SnMgK2 [P63/mmc, hexagonal] | PBE | formation energy: -0.2 eV/atom
AgLi2F5 [C2/c, monoclinic] | r²SCAN+rVV10 | formation energy: -2.2 eV/atom
silver indium tungsten oxide [P2/c, monoclinic] | HSE06 | formation energy: -1.8 eV/atom
Os3TiSiB [P-62m, hexagonal] | r2SCAN | formation energy: -0.5 eV/atom
Os3YSi2 [P6/mmm, hexagonal] | r2SCAN | formation energy: -0.5 eV/atom
CuCsCl2 [Amm2, orthorhombic] | r²SCAN+rVV10 | formation energy: -1.4 eV/atom
AuTlI3 [P21/c, monoclinic] | r²SCAN+rVV10 | formation energy: -0.3 eV/atom
AuLiTe [P4/nmm, tetragonal] | r2SCAN | formation energy: -0.4 eV/atom
BaLi3NaTe3 [Pmm2, orthorhombic] | PBEsol | formation energy: -1.1 eV/atom
BeAgSiP5 [I-4, tetragonal] | HSEsol | formation energy: -0.1 eV/atom
La2CdAl3 [Pmm2] | PBEsol | formation energy: -0.4 eV/atom
AcNaS2 [I41/amd, tetragonal] | r²SCAN+rVV10 | formation energy: -2.1 eV/atom
uranium oxide telluride [P4/nmm, tetragonal] | PBE | formation energy: -2.0 eV/atom
Cs2LiScI6 [R-3m] | r²SCAN+rVV10 | formation energy: -1.6 eV/atom
Mo3Ta3BP2 [P-62m, hexagonal] | r2SCAN | formation energy: -0.7 eV/atom
LiNi7 [Fm-3m] | PBE | formation energy: 0.0 eV/atom
CsIO4 [I41/a] | r²SCAN+rVV10 | formation energy: -0.8 eV/atom
BaSrTaMoO6 [F-43m] | r2SCAN | formation energy: -3.0 eV/atom
RbF2 [I4/mmm, tetragonal] | PBE0 | formation energy: -1.9 eV/atom
K2PdTeO5 [Imma] | r2SCAN | formation energy: -1.3 eV/atom
Ir2SbAsTe2 [P21] | r2SCAN | formation energy: -0.5 eV/atom
monoclinic Cu2SiS3 [Cc, monoclinic] | r²SCAN+rVV10 | formation energy: -0.6 eV/atom
Be2NbH9 [P1, triclinic] | r2SCAN | formation energy: 0.0 eV/atom
Fe2LiNaO4 [Cm, monoclinic] | r²SCAN+U | formation energy: -1.8 eV/atom